Calculated properties

formula	symmetry	method	remark	result
NiPdTe2	P-1, No. 2	r²SCAN	-	plasma energy ħω_p 3.62 eV; square root of the mean-square Fermi velocity 4.84 ×10⁵ m/s; product of resistivity and mean free path 19.5 ×10⁻¹⁶ Ω m²; min. plasma freq. 2.77 eV; Drude plasma energy (maximum over directions) 4.22 eV; ρλ along the most favorable axis 14.7 ×10⁻¹⁶ Ω m²
Pd2CuAg3	P-1, No. 2	r²SCAN	-	average net Bader charge per Pd atom -0.20 e; average net Bader charge per Cu atom 0.22 e; average net Bader charge per Ag atom 0.06 e
TmAc3P2N6	P-3m1	r2SCAN shifted to the HSE06 gap	4f levels left out	calculated blueshift of the absorption onset from the bandgap 0.31 eV; absorption threshold for vertical transitions at α = 10 μm⁻¹ 2.93 eV; coefficient of direct absorption for 589 nm light 0.00 per μm; ideal solar conversion efficiency of a 0.5 micron thick PV cell without phonon-assisted absorption 14.1 %
Li2PbSnBr6	R3	r2SCAN shifted to the HSE06 gap + spin-orbit coupling	-	long-wavelength limit of the optical refractive index n∞ 2.15; electronic contribution to the dielectric constant 4.64; index of refraction n for 589 nm light 2.28; birefringence in the long-wavelength limit 0.044; double refraction for 589 nm light 0.057; Abbe number 12
MgAg5Au4	P-1, No. 2	r²SCAN	-	enthalpy of formation -0.2 eV atom⁻¹
Ni3Pt4Zn	I4/mmm, No. 139	r²SCAN	-	mean interband ε″ (800–2500 nm) 54
Rh5Ga2P	Pbam, No. 55	r²SCAN	-	maximum ρλ over the transport axes 25.2 ×10⁻¹⁶ Ω m²
Tm6Cu16Al7	Fm-3m, No. 225	r²SCAN	-	ε′(633 nm) -9.2; imaginary relative permittivity (2nk) at 633 nm 15
MgZn2Al6	C2/m, No. 12	r²SCAN	-	Zn 3d partial density of states at the Fermi level per eV per Zn atom 0.016; Al 3p partial density of states at the Fermi level per eV per Al atom 0.30
Gd5Fe2B6	R-3m	r²SCAN	-	gadolinium 5d occupation number per atom 2.2; centroid of the occupied Gd 5d PDOS (EF = 0) -1.90 eV; gadolinium 4f occupation number per atom 7.0; centroid of the occupied Gd 4f PDOS (EF = 0) -5.12 eV; iron 3d occupation number per atom 6.8; centroid of the occupied Fe 3d PDOS (EF = 0) -2.26 eV
NiCu4Zn3	Immm, No. 71	r²SCAN	-	nickel 3d occupation number per atom 9.1; centroid of the occupied Ni 3d PDOS (EF = 0) -1.70 eV; copper 3d occupation number per atom 9.8; centroid of the occupied Cu 3d PDOS (EF = 0) -3.25 eV; zinc 3d occupation number per atom 10; centroid of the occupied Zn 3d PDOS (EF = 0) -7.67 eV
La4CoAu3	P4/mmm, No. 123	r²SCAN	-	enthalpy of formation -0.6 eV atom⁻¹